DFT results

| Formula | Symmetry | System | Theory | Result | expt. |
|---|---|---|---|---|---|
| Al4NP2As | Cm | - | r²SCAN | crystallographic density Dx 2.988 g/cc; average nearest-neighbor distance ⟨dNN⟩ 2.152 angstrom; cell length a 12.27 angstrom; unit-cell parameter b 3.711 angstrom; lattice constant c 6.428 angstrom; lattice angle β of the conventional cell 100.8 ° | - |
| Ge8S3SeTe4 | R-3m | - | r²SCAN | crystallographic density Dx 5.620 g/cc; average nearest-neighbor distance ⟨dNN⟩ 2.812 angstrom; cell length a 8.107 angstrom; lattice constant c 19.73 angstrom; avg. NN distance at the Ge site (6 neighbors) 2.863 angstrom | - |
| Ca4PbTeSe4 | I4/m | - | r²SCAN | crystallographic density Dx 4.781 g/cc; average nearest-neighbor distance ⟨dNN⟩ 2.966 angstrom; cell length a 9.600 angstrom; lattice constant c 6.113 angstrom; avg. NN distance at the Ca site (6 neighbors) 3.031 angstrom | - |
| LiBiO2 | C2/c | - | PBEsol | crystallographic density Dx 6.864 g/cc; average nearest-neighbor distance ⟨dNN⟩ 1.965 angstrom; cell length a 7.849 angstrom; unit-cell parameter b 7.454 angstrom; lattice constant c 5.350 angstrom; avg. NN distance at the Li site (6 neighbors) 2.287 angstrom | - |
| Ba4PIBr4 | Cm | - | r²SCAN | crystallographic density Dx 4.097 g/cc; average nearest-neighbor distance ⟨dNN⟩ 3.266 angstrom; cell length a 20.49 angstrom; unit-cell parameter b 4.871 angstrom; lattice constant c 8.926 angstrom; lattice angle β of the conventional cell 110.9 ° | - |
| BaMgAg2In | I-4m2 | - | r²SCAN | crystallographic density Dx 6.142 g/cc; average nearest-neighbor distance ⟨dNN⟩ 3.002 angstrom; cell length a 4.604 angstrom; lattice constant c 12.56 angstrom; avg. NN distance at the In site (4 neighbors) 2.862 angstrom | - |
| In3BP4 | P-4m2 | - | r²SCAN | crystallographic density Dx 4.577 g/cc; average nearest-neighbor distance ⟨dNN⟩ 2.383 angstrom; cell length a 3.871 angstrom; lattice constant c 11.60 angstrom; avg. NN distance at the In site (4 neighbors) 2.507 angstrom | - |
| Zr2Ti3WC6 | P4/mmm | - | r²SCAN | crystallographic density Dx 7.202 g/cc; average nearest-neighbor distance ⟨dNN⟩ 2.187 angstrom; cell length a 3.167 angstrom; lattice constant c 13.38 angstrom; avg. NN distance at the W site (6 neighbors) 2.195 angstrom | - |
| cubic titanium monocarbide | - | uniaxial strain ε = +1% along [110] | r²SCAN | crystallographic density Dx 4.879 g/cc; average nearest-neighbor distance ⟨dNN⟩ 2.160 angstrom; shortest Ti–neighbor distance in the first coordination shell 2.160 angstrom; d_max from Ti to its first coordination shell 2.172 angstrom; mean ε_trans -0.214 % | unstrained TiC (Fm-3m): density = 4.9 g/cm³ (whisker) |
| chalcopyrite magnesium silicon phosphide | - | - | r²SCAN | crystallographic density Dx 2.276 g/cc; average nearest-neighbor distance ⟨dNN⟩ 2.326 angstrom; cell length a 5.722 angstrom; lattice constant c 10.19 angstrom; mean separation ⟨d⟩ between magnesium and its 4 closest neighbors 2.545 angstrom | density = 2.29 g/cm³ (chalcopyrite, from lattice constants), a = 5.72, c = 10.12 Å (chalcopyrite, 298 K) |
| Sr2CuAl | R3m | - | r²SCAN | crystallographic density Dx 3.199 g/cc; average nearest-neighbor distance ⟨dNN⟩ 2.925 angstrom; cell length a 4.402 angstrom; lattice constant c 24.66 angstrom; avg. NN distance at the Al site (3 neighbors) 2.542 angstrom | - |
| Ba2LuAsO6 | Fm-3m | - | r²SCAN | crystallographic density Dx 7.637 g/cc; average nearest-neighbor distance ⟨dNN⟩ 2.103 angstrom; cell length a 8.142 angstrom; avg. NN distance at the As site (6 neighbors) 1.866 angstrom | - |
| In5Al3N8 | Cm | - | HSE06 | crystallographic density Dx 5.957 g/cc; average nearest-neighbor distance ⟨dNN⟩ 1.984 angstrom; cell length a 22.01 angstrom; unit-cell parameter b 3.344 angstrom; lattice constant c 5.833 angstrom; lattice angle β of the conventional cell 95.06 ° | - |
| Cd2GeSiAs4 | I-4 | - | r²SCAN | crystallographic density Dx 5.276 g/cc; average nearest-neighbor distance ⟨dNN⟩ 2.446 angstrom; cell length a 5.950 angstrom; lattice constant c 11.12 angstrom; mean separation ⟨d⟩ between arsenic and its 4 closest neighbors 2.527 angstrom | - |
| RbYS2 | P63/mmc | - | r²SCAN | crystallographic density Dx 3.618 g/cc; average nearest-neighbor distance ⟨dNN⟩ 2.909 angstrom; cell length a 4.062 angstrom; lattice constant c 15.32 angstrom; avg. NN distance at the Y site (6 neighbors) 2.771 angstrom | - |
| KAu2SbSe4 | I-42m | - | PBEsol | crystallographic density Dx 6.827 g/cc; average nearest-neighbor distance ⟨dNN⟩ 2.690 angstrom; cell length a 7.138 angstrom; lattice constant c 8.312 angstrom; avg. NN distance at the Au site (4 neighbors) 2.591 angstrom | - |